First-principles data

formula; space group; system; functional; remark; result
InPd2Gd; Fm-3m, No. 225; (110)-oriented surface, 9.5 Å film; hybrid DFT (HSE06); -; net magnetic moment μ 1.81 μB per atom
Zn2Au2Sr; P4/nmm, No. 129; (100)-oriented surface, 6.8 Å film; GAM; doubtful: the k-mesh, or the interpolation on it, may be too coarse; DOS within ~0.2 eV of EF 0.436 states/eV per atom
CrMoV2; Fm-3m, No. 225; (110)-oriented surface, 6.3 Å film; r2SCAN+rVV10; -; E_surf 3.37 J m-2
ordered Cs0.5Rb0.5CdSb0.75As0.25; I4mm, No. 107; -; DFT (r2SCAN); -; "transverse elastic wave velocity in the polycrystal 1.408 km/s; Debye temperature derived from elastic moduli 142.9 K"